First-principles data

With DFT-HSE06, we obtain for interstitial O at the interfaces of SiO₂ with both polar surfaces of 4H-SiC (C-face (000-1) 4H-SiC/a-SiO₂ interface 2, 5.0 Å on the SiO₂ side, bonded to 2 Si in the 0 state and to 2 Si in the -2 state) (remark: one site in one model; shallow levels aren't counted; includes a wider rearrangement of the stack; the defect moves or rebonds away from this site; its depth differs with its charge) a stable charge state q at EF = EV (4H-SiC) of 0.00 e and a stable defect charge in the n-type limit (EF = E_CBM) of 4H-SiC of -2 e.